Calculated properties

Compound	Symmetry	System	Method	Remark	Result
adsorbate-free Mo(110)	-	N atom (in C2H6N; bonded to 2 C, and to 2 Mo of the surface; one of 2 alike) of the adsorbed product of the step Ti(NMe2)3* → Ti(NMe2)2* + NMe2* (earlier: Ti(NMe2)4 dissociates at its bond to NMe2), adsorbed at a surface density of 0.89 × 10¹⁴ per cm²	r2SCAN on r2SCAN+rVV10 geometries	the product may have lower forms	atoms-in-molecules (AIM) charge on N in the ground state -1.23 e; atoms-in-molecules (AIM) charge on N with the core vacancy present and its charge counted -1.20 e; gain in QTAIM electron population of the adsorbate due to the core hole (exaggerates the charge transfer) 0.61; max–min spread in initial-state N 1s chemical shifts among like atoms 0.06 eV
(-111)-oriented monoclinic HfO2 after surface hydroxylation (2.3 × 10¹⁴ terminal and 2.3 × 10¹⁴ bridging OH groups/cm²)	-	N atom (in C9H23HfN3; bonded to 2 C and Hf) of the adsorbed product of the step O-Hf(NEtMe)3* + O → O-Hf(NEtMe)2(NMeCHMe)* + OH (earlier: Hf(NEtMe)4 binds at O-H and loses NEtMe as HNEtMe), adsorbed at a surface density of 0.76 × 10¹⁴ per cm²	r2SCAN on r2SCAN+rVV10 geometries	the product may have lower forms	atoms-in-molecules (AIM) charge on N in the ground state -1.35 e; atoms-in-molecules (AIM) charge on N with the core vacancy present and its charge counted -1.24 e; gain in QTAIM electron population of the adsorbate due to the core hole (exaggerates the charge transfer) 0.21
bare (10-10) face of beta-Si3N4	-	surface N atom (bonded to H and 2 Si; donating an H bond to N; level with the adsorbate-free surface's top heavy atom) beside reacted aniline (split into C6H6N (on Si) and H (on N)), adsorbed at a surface density of 0.76 × 10¹⁴ per cm²	r2SCAN on r2SCAN+rVV10 geometries	other products may be lower	atoms-in-molecules (AIM) charge on N in the ground state -2.01 e; atoms-in-molecules (AIM) charge on N with the core vacancy present and its charge counted -1.57 e
(0001) face of ruthenium with 25% of its hcp hollows filled by oxygen in a 2×2 superstructure	-	N atom (bonded to O and Co) of intact adsorbed Co(CO)3(NO), adsorbed at a surface density of 0.99 × 10¹⁴ per cm²	r2SCAN on r2SCAN+rVV10 geometries	-	atoms-in-molecules (AIM) charge on N in the ground state 0.29 e; atoms-in-molecules (AIM) charge on N with the core vacancy present and its charge counted -0.30 e; gain in QTAIM electron population of the adsorbate due to the core hole (exaggerates the charge transfer) 1.00
HfZrO4	Pc	N on O's site next to Sc on Hf's site, polar orthorhombic phase, Hf and Zr in alternate (001) planes, charge +2, on the O site with 2 Hf at 2.04 to 2.13 Å and 1 Zr at 2.17 Å, atom: N with 2 O at 1.47 Å, 1 Sc at 2.09 Å and 1 Hf at 2.26 Å, part of the defect	r²SCAN	-	QTAIM atomic charge of N in the ground state -0.26 e
monoclinic HfO2(010) between Mo(110) electrodes	-	added N atom (bonded to 3 Mo at 2.08 to 2.26 Å and 2 Hf at 2.20 to 2.24 Å; 1.4 Å outside the electrode's outer plane) at N on O's site (1.4 Å outside the electrode's outer plane) in a stack	r²SCAN	one small model of the interface	nitrogen net charge from Bader partitioning of the ground-state density -1.61 e
wurtzite gallium nitride	P63mc	Al_Ga-Be_Ga pair, charge -1, atom: N with 1 Be at 1.85 Å, 1 Al at 1.88 Å and 2 Ga at 1.93 Å, 1.9 Å from the defect	r²SCAN	-	QTAIM atomic charge of N in the ground state -1.94 e; N Bader charge variation ΔQ with respect to the perfect lattice -0.33 e
pristine GaAs(110)	-	N atom (in C6H18N3Ti; bonded to 2 C and Ti; one of 2 alike) of the adsorbed product of the step Ti(NMe2)4 → Ti(NMe2)3* + NMe2*, adsorbed at a surface density of 0.74 × 10¹⁴ per cm²	r2SCAN on r2SCAN+rVV10 geometries	the product may have lower forms; less sure, as electrons probably drifted into a level that the hole pulls down	atoms-in-molecules (AIM) charge on N with the core vacancy present and its charge counted -1.18 e; gain in QTAIM electron population of the adsorbate due to the core hole (exaggerates the charge transfer) 0.35